Calculated properties

| Formula | Case | Method | Remark | Result | expt. |
|---|---|---|---|---|---|
| Gd₃Si₅–Si(111) interface, with segregated Ga | - | r2SCAN with HSE06 band edges | this method failed its lab check; 4f levels left out | Schottky barrier height for electrons 0.75 eV; Schottky barrier height for holes 0.37 eV | - |
| TiIr on AlN(10-10) | - | r2SCAN with HSE06 band edges | this method failed its lab check | Schottky barrier height for electrons 2.58 eV; Schottky barrier height for holes 3.03 eV | - |
| MgRh on Ge(111) | - | r2SCAN with HSE06 band edges | this method failed its lab check | Schottky barrier height for electrons 0.68 eV; Schottky barrier height for holes -0.03 eV | - |
| Pd(001)/ZnO(11−20) | - | r2SCAN+rVV10 with HSE06 band edges | - | Schottky barrier height for electrons 0.51 eV | Pd on ZnO: Schottky barrier for electrons 0.68 eV (300 K, vacuum cleaved, photoresponse) |
| germanium replacing gallium or indium at the interface of TiN(001) on In₀.₅Ga₀.₅As(001) | areal density 1.44 × 10¹⁴ cm⁻² | r²SCAN | the Fermi level reaches a band edge; an idealized interface; this method failed its lab check on Si and Ge | electron barrier height -0.42 eV; hole barrier height 0.71 eV | - |
| WP2 on β-Ga2O3(010) | - | r2SCAN with HSE06 band edges | this method failed its lab check | Schottky barrier height for electrons 0.68 eV; Schottky barrier height for holes 3.51 eV | - |
| ScGa3 on AlN(10-10) | - | r2SCAN with HSE06 band edges | this method failed its lab check | Schottky barrier height for electrons 2.62 eV; Schottky barrier height for holes 2.99 eV | - |
| AgGaSe₂(101) [I-42d] contacted by CuAl₂(101) [I4/mcm] | - | r2SCAN+rVV10 with HSE06 band edges | this method failed a lab check: a barrier's change between two metals on one substrate | Schottky barrier height for electrons 0.12 eV; Schottky barrier height for holes 1.27 eV | - |
| Zr₂Si–Si(100) interface, with segregated Er | - | r2SCAN with HSE06 band edges | this method failed its lab check; 4f levels left out | Schottky barrier height for electrons 0.36 eV; Schottky barrier height for holes 0.76 eV | - |
| Y₂O₃(110) [Ia-3] contacted by Hf₅Si₃(10-10) [P6₃/mcm] | - | r2SCAN+rVV10 with HSE06 band edges | this method failed a lab check: a barrier's change between two metals on one substrate | Schottky barrier height for electrons 0.74 eV; Schottky barrier height for holes 4.94 eV | - |
| C(110) [Fd-3m] contacted by Ra(110) [Im-3m] | - | r2SCAN+rVV10 with HSE06 band edges | this method failed a lab check: a barrier's change between two metals on one substrate | Schottky barrier height for electrons 3.82 eV; Schottky barrier height for holes 1.48 eV | - |
| Pm-3m ScPd3(110) on Fddd Sc2Se3(001) | - | r2SCAN+rVV10 with HSE06 band edges | this method failed a lab check: a barrier's change between two metals on one substrate | Schottky barrier height for electrons 0.28 eV; Schottky barrier height for holes 0.96 eV | - |
| substitutional Sn on the Si site at the Ti₅Si₃(0001)/Si(111) interface | areal density 1.95 × 10¹⁴ cm⁻² | r²SCAN | another sort of site lies lower; a lone dopant may differ; an idealized interface; this method failed its lab check | electron barrier height 0.39 eV; hole barrier height 0.39 eV | - |
| Zr2Si on AlN(0001) | - | r2SCAN with HSE06 band edges | this method failed its lab check | Schottky barrier height for electrons 2.50 eV; Schottky barrier height for holes 3.10 eV | - |
| W in place of Ti at the interface of C54-TiSi2(111) on Si(001) | 1.12×10¹⁴ per cm² | r²SCAN | an idealized interface; this method failed its lab check | electron barrier height 0.32 eV; hole barrier height 0.46 eV | - |
| Y₂In–In₂AsP(001) interface | - | r2SCAN with HSE06 band edges | this method failed its lab check | Schottky barrier height for electrons -0.30 eV; Schottky barrier height for holes 1.05 eV | - |
| Ba₂NF(10-14) [R-3m] contacted by Hf₃Si₂(100) [P4/mbm] | - | r2SCAN+rVV10 with HSE06 band edges | this method failed a lab check: a barrier's change between two metals on one substrate | Schottky barrier height for electrons 0.18 eV; Schottky barrier height for holes 1.66 eV | - |
| LaSe–diamond(110) interface | - | r2SCAN with HSE06 band edges | this method failed its lab check | Schottky barrier height for electrons 3.80 eV; Schottky barrier height for holes 1.50 eV | - |
| amorphous Ge₂Ta₂O₉/GaN interface | - | r2SCAN with hybrid band edges | a learned potential made the glass; this method failed a lab check: barrier for electrons | conduction-edge offset (Ge₂Ta₂O₉ relative to GaN) 1.667 eV | - |
| TaGe2 on Ge(001) | - | r2SCAN with HSE06 band edges | - | Schottky barrier height for electrons 0.61 eV; Schottky barrier height for holes 0.04 eV | - |
| I4/mmm NbGa3(101) on I-42d SiO2(100) | - | r2SCAN+rVV10 with HSE06 band edges | this method failed a lab check: a barrier's change between two metals on one substrate | Schottky barrier height for electrons 2.93 eV; Schottky barrier height for holes 4.89 eV | - |
| Ti₂CCl₂–GeS monolayer interface | - | r2SCAN+rVV10 with HSE06 band edges | this method failed a lab check: a barrier's change between two contacts, against spectra | Schottky barrier height for electrons 1.56 eV; Schottky barrier height for holes 0.839 eV | - |
| H as an interstitial at the interface of TiN(111) on GaN(10-10) | 3.03×10¹⁴ per cm² | HSE | a lone dopant may differ; an idealized interface; the same calculation in r2SCAN failed its lab check on Si and Ge | electron barrier height 0.83 eV; hole barrier height 2.37 eV | - |
| Pt3Si on Ge(001) | - | r2SCAN with HSE06 band edges | - | Schottky barrier height for electrons 0.62 eV; Schottky barrier height for holes 0.03 eV | - |
| Gd₃Ga₅O₁₂(110) [Ia-3d] contacted by Nb₂Se₃(10-1) [P2₁/m] | - | r2SCAN+rVV10 with HSE06 band edges | this method failed a lab check: a barrier's change between two metals on one substrate; 4f levels left out | Schottky barrier height for electrons 2.09 eV; Schottky barrier height for holes 3.11 eV | - |
| I41md TaP(001) on I-43d Sc4C3(100) | - | r2SCAN+rVV10 with HSE06 band edges | this method failed a lab check: a barrier's change between two metals on one substrate | Schottky barrier height for electrons 0.74 eV; Schottky barrier height for holes 0.23 eV | - |
| Ag–6H-SiC(000-1) interface | - | r2SCAN with HSE06 band edges | this method failed its lab check | Schottky barrier height for electrons 0.93 eV; Schottky barrier height for holes 1.97 eV | Ag on SiC (6H): Schottky barrier for electrons 1.1 eV (300 K, n-type, C face, I-V), Schottky barrier for holes 1.15 eV (p-type, photoresponse) |
| amorphous Sc2O3 on InSb | - | r2SCAN with hybrid band edges | a learned potential made the glass; this method failed its lab check | conduction-edge offset (Sc₂O₃ relative to InSb) 3.278 eV; valence-edge offset (hole barrier) 2.483 eV | - |
| La₂Zr₂O₇(110) [Fd-3m] contacted by HfIr₃(110) [Pm-3m] | - | r2SCAN+rVV10 with HSE06 band edges | this method failed a lab check: a barrier's change between two metals on one substrate | Schottky barrier height for electrons 1.98 eV; Schottky barrier height for holes 3.57 eV | - |
| Cu₂ZnGeS₄(110) [I-42m] contacted by TaSi₂(10-10) [P6₄22] | - | r2SCAN+rVV10 with HSE06 band edges | this method failed a lab check: a barrier's change between two metals on one substrate | Schottky barrier height for electrons 0.40 eV; Schottky barrier height for holes 1.26 eV | - |
| AgBr(100) [Fm-3m] contacted by YSe(100) [Fm-3m] | - | r2SCAN+rVV10 with HSE06 band edges | this method failed a lab check: a barrier's change between two metals on one substrate | Schottky barrier height for electrons -0.29 eV; Schottky barrier height for holes 2.23 eV | - |
| Ta₃B₄–ZnTe(110) interface | - | r2SCAN with HSE06 band edges | this method failed its lab check | Schottky barrier height for electrons 0.83 eV; Schottky barrier height for holes 1.13 eV | - |